Compound	Case	Method	Remark	Result
InGaZnO4 quenched into the amorphous state at 270 K ps⁻¹	Zn atom (bonded to 3 O; 3.97 Å from the defect) at an O vacancy holding one H (charge +1; as H on metal; the missing O was bonded to 1 In and 2 Zn; nearest metals Zn at 1.8 Å, In at 2.2 Å, Zn at 2.3 Å, In at 2.8 Å and Ga at 3.1 Å)	HSE06 on r2SCAN geometries	such values missed their lab check; a learned potential made the glass; includes a lasting rearrangement of the glass	electric quadrupole interaction constant C_Q(⁶⁷Zn) 38.7 MHz
a-GaZnO (Ga:Zn = 1:5)	Zn atom (bonded to 4 O; 2.81 Å from the defect) at an O vacancy (charge 0; the missing O was bonded to 4 Zn; nearest metals Zn at 1.5 Å, Zn at 1.7 Å, Zn at 2.0 Å, Zn at 2.1 Å and Zn at 2.8 Å)	LAK on r2SCAN geometries	such values missed their lab check; a learned potential made the glass	electric quadrupole interaction constant C_Q(⁶⁷Zn) -16.6 MHz
amorphous In-Zn oxide (In:Zn = 1:3)	Zn atom (bonded to 5 O at 1.97 to 2.17 Å), defect-free, quenched sample 1	DFT-r2SCAN	such values missed their lab check; a learned potential made the glass	electric quadrupole interaction constant C_Q(⁶⁷Zn) 13.9 MHz; quadrupolar asymmetry parameter ηQ 0.22
amorphous In-Ga-Zn-O (In:Ga:Zn = 1:3:2)	Zn atom (bonded to 5 O; 3.90 Å from the defect) at an O vacancy holding two H (charge 0; as two H on metals; the missing O was bonded to 2 In and 1 Ga; nearest metals In at 1.8 Å, Ga at 1.8 Å, In at 2.3 Å, Ga at 3.1 Å and Ga at 3.2 Å)	DFT-r2SCAN	such values missed their lab check; a learned potential made the glass	electric quadrupole interaction constant C_Q(⁶⁷Zn) -13.5 MHz; quadrupolar asymmetry parameter ηQ 0.29
amorphous In-Ga-Zn oxide (In:Ga:Zn = 1:3:6)	Zn atom (bonded to 5 O; 2.45 Å from the defect) at interstitial H (charge +1; as a hydroxyl; nearest metals Zn at 2.5 Å, Zn at 2.5 Å, Zn at 2.5 Å, In at 2.6 Å and Zn at 3.1 Å)	LAK on r2SCAN geometries	such values missed their lab check; a learned potential made the glass	electric quadrupole interaction constant C_Q(⁶⁷Zn) 12.5 MHz
amorphous In-Ga-Zn-O (In:Ga:Zn = 5:1:6)	Zn atom (bonded to 4 O at 1.92 to 2.08 Å), defect-free, quenched sample 2	LAK on r2SCAN geometries	such values missed their lab check; a learned potential made the glass	electric quadrupole interaction constant C_Q(⁶⁷Zn) -22.8 MHz
amorphous In-Ga-Zn-O (In:Ga:Zn = 1:1:4)	Zn atom (bonded to 3 O and 1 H; to 4 O without the defect; 1.73 Å from the defect) at an O vacancy holding one H (charge +1; as H on metal; the missing O was bonded to 1 Ga and 2 Zn; nearest metals Ga at 1.7 Å, Zn at 1.9 Å, Zn at 2.9 Å, Ga at 3.4 Å and Zn at 3.4 Å)	HSE06 on r2SCAN geometries	such values missed their lab check; a learned potential made the glass	electric quadrupole interaction constant C_Q(⁶⁷Zn) -15.4 MHz
amorphous In-Ga-Zn-O (In:Ga:Zn = 2:1:2)	Zn atom (bonded to 4 O at 1.92 to 2.08 Å), defect-free, quenched sample 2	DFT-r2SCAN	such values missed their lab check; a learned potential made the glass	electric quadrupole interaction constant C_Q(⁶⁷Zn) -17.2 MHz; quadrupolar asymmetry parameter ηQ 0.80
a-InZnO (In:Zn = 1:5)	Zn atom (bonded to 4 O; 3.84 Å from the defect) at interstitial H (charge +1; as a hydroxyl; nearest metals Zn at 2.4 Å, In at 2.8 Å, Zn at 2.8 Å, Zn at 2.8 Å and In at 2.9 Å)	HSE06 on r2SCAN geometries	such values missed their lab check; a learned potential made the glass; includes a lasting rearrangement of the glass	electric quadrupole interaction constant C_Q(⁶⁷Zn) -25.6 MHz
amorphous In-Ga-Zn-O (In:Ga:Zn = 1:1:2)	Zn atom (bonded to 4 O at 1.90 to 2.07 Å), defect-free, quenched sample 6	HSE06 on r2SCAN geometries	such values missed their lab check; a learned potential made the glass	electric quadrupole interaction constant C_Q(⁶⁷Zn) 20.1 MHz
amorphous In-Ga-Zn-O (In:Ga:Zn = 1:2:1)	Zn atom (bonded to 4 O; to 5 O without the defect; 2.81 Å from the defect) at interstitial H (charge -1; as H on metal; nearest metals Ga at 1.7 Å, In at 2.1 Å, In at 2.4 Å, Zn at 2.8 Å and In at 3.0 Å)	HSE06 on r2SCAN geometries	such values missed their lab check; a learned potential made the glass; usually not the lowest form at this charge; includes a lasting rearrangement of the glass	electric quadrupole interaction constant C_Q(⁶⁷Zn) 18.4 MHz